First-principles data

Within r2SCAN on r2SCAN+rVV10 geometries, a surface Ru atom (bonded to H and 9 Ru, and to B of the adsorbate; level with the adsorbate-free surface's top heavy atom; one of 3 alike) beside the adsorbed product of the step BH3 → BH2* + H* on uncovered (0001) face of ruthenium (adsorbate coverage of 0.99 per nm²) (remark: the product may have lower forms) is found to have a Bader charge of Ru (ground state) of 0.00 e, a Bader charge of Ru (with the core hole, counting its charge) of -0.30 e and a range of the initial-state Ru 3d5/2 shifts over the like atoms (highest less lowest) of 0.08 eV.